trigonal ordered AlTe0.25Se0.5S0.25 (P3m1) / r2SCAN / hole conductivity effective mass (directional harmonic mean): 0.319 m0
CuPt-ordered GaAlAs2 (R3m), -1.5% uniaxial strain along [0001] / HSE06@PBE / calculated smallest direct gap: 1.436 eV
tetragonal Ga2Cu (P4/mmm) / PBE (remark: doubtful) / average vF: 10.68 10⁵ m/s
Ag3In5Sn3Sb (Amm2) / PBEsol / ρ_calc: 7.423 g cm⁻³ / average nearest-neighbor distance: 2.858 Å / cell length a: 4.545 Å / lattice constant b: 9.886 Å / unit-cell edge length c: 13.70 Å / Ag-site bond length averaged over the 8 nearest neighbours: 2.875 Å
orthorhombic GeBi2Se2Te2 (Imm2) / PBE / ρ_calc: 6.586 g cm⁻³ / average nearest-neighbor distance: 2.777 Å / cell length a: 5.935 Å / lattice constant b: 6.198 Å / unit-cell edge length c: 12.39 Å / Bi-site bond length averaged over the 6 nearest neighbours: 3.084 Å
Ga3AlP3As (Cm), +1.5% uniaxial strain along [010] / WC (remark: doubtful) / average electron effective mass: 0.34 m0
L10 TiGa (P4/mmm), +2.4% biaxial strain in the (001) plane, other dimensions held / PBEsol / density of states within about 0.2 eV of the Fermi energy: 0.751 states/eV per atom / average vF: 4.084 10⁵ m/s / E_strain: 13.75 meV atom⁻¹
monoclinic Zr2SbAs3S12 (Pm) / r2SCAN (remark: doubtful) / hole conductivity effective mass (directional harmonic mean): 1.336 m0